First-principles data

transition-state theory on r²SCAN-D4//PBE0-D3(BJ) gives the gas-phase reaction As(NiPr2)3 → AsH(NiPr2)2 + iPrN=CMe2 (remark: not checked against measurements) a log10 of the high-pressure rate constant in s⁻¹ (200 °C) of -12.3, a log10 of the high-pressure rate constant in s⁻¹ (300 °C) of -7.8 and a log10 of the high-pressure rate constant in s⁻¹ (400 °C) of -4.6. ωB97M-V/C-PCM//B3LYP-D4 predicts that SiF3–CH3 + OH⁻(aq) (Si–C cleavage, low-k SiCOH cluster model) (4 further explicit waters, etchant at 1 mol/L, associative path) (remark: this method missed its lab check) has a Gibbs energy of the reactant complex relative to the separated reactants (25 °C) of 38.9 kJ/mol, a Gibbs energy of the first intermediate relative to the separated reactants (adduct, 25 °C) of -46.0 kJ/mol, a Gibbs energy of the second transition state relative to the separated reactants (Si-O forms, 25 °C) of -5.4 kJ/mol, a Gibbs energy of the second intermediate relative to the separated reactants (adduct, 25 °C) of -6.6 kJ/mol, a Gibbs energy of the third transition state relative to the separated reactants (Si-C breaks and H transfer, 25 °C) of 90.8 kJ/mol and a Gibbs energy of the product complex relative to the separated reactants (25 °C) of -156.1 kJ/mol. HSE06 predicts that vacancy-assisted diffusion of substitutional Al on Si sites in 4H-SiC (path: the lowest for long-range travel within one plane, charge -1) (remark: a rival form or path lies close; the pair may not be bound; the supercell may bias an open shell's anisotropy; not checked against measurements) has a lowest principal value of the saddle's elastic dipole less the ground state's orientation average (positive if it expands the crystal) of 5.9 eV, a middle principal value of the saddle's elastic dipole less the ground state's orientation average (positive if it expands the crystal) of 8.6 eV and a highest principal value of the saddle's elastic dipole less the ground state's orientation average (positive if it expands the crystal) of 33.1 eV. transition-state theory on optB88-vdW//r²SCAN+rVV10 predicts that acetylacetone (enol) adsorbed on (0001) surface of β-Si3N4 with 6.0 OH and 6.0 NH groups per square nanometre (1.50 nm² cell) (remark: not checked against measurements; the slab has a lower form) has a Arrhenius activation energy of molecular desorption (250 °C) of 0.77 eV, a log10 of the rate constant of molecular desorption in s⁻¹ (150 °C) of 7.9, a log10 of the rate constant of molecular desorption in s⁻¹ (250 °C) of 9.7, a log10 of the rate constant of molecular desorption in s⁻¹ (350 °C) of 10.9 and a log10 of the rate constant of molecular desorption in s⁻¹ (450 °C) of 11.7. HSE06 gives a regular Si-Si bond with added NH near the interface of nitrided SiO2 on Si(001) (1.2 Å into the Si from interface 1) (remark: one site in one model) a net spin moment (charge state 0) of 0.00 μB. RPBE + transition-state theory with r²SCAN vibrations predicts that aluminum-on-calcium-site plus calcium monovacancy pair in Al4Ca (I4/mmm) (remark: the same calculation in r2SCAN missed its lab check on diffusion in compounds; a lower path may exist) has a log10 of the defect's own diffusion coefficient in cm²/s at 300 °C (in the basal plane) of -17.1. transition-state theory on r²SCAN+rVV10 predicts that the reaction O-H* + Ru(tmm)(CO)3 → O-Ru(CO)3(tmm·H)* (Ru(tmm)(CO)3 = tricarbonyl(trimethylenemethane)ruthenium) at a full inhibitor layer of pivalic acid (bound by tBuCOOH + OH* → C5H9O2* + H2O; 0.7 per nm²) on methylated amorphous SiO2 with 2.8 Si-CH3/nm² and 1.4 OH/nm² (model of SiOCH) (1.45 nm² cell, gas at 10 Pa) (remark: not checked against measurements; one patch of a glass that a learned potential made; the product can fall back, so it assumes a further step that takes 1 s; the slab may have a lower form; with estimated vibrations) has a log10 of the net rate per site in s⁻¹, ignoring competing reactions (150 °C) of -13.6, a log10 of the net rate per site in s⁻¹, ignoring competing reactions (250 °C) of -13.7 and a log10 of the net rate per site in s⁻¹, ignoring competing reactions (350 °C) of -13.7. rev-vdW-DF2 predicts that Al(CH3CH(CH2)CH3)3Cl adsorbed on a (110)-oriented, aluminum-terminated Al3Ta substrate has a net Bader charge on the adsorbate of -0.98 e, a work function change on adsorption (one adsorbate per 1.86 nm²) of 0.29 eV and a highest harmonic wavenumber of the adsorbate of 3002 cm-1.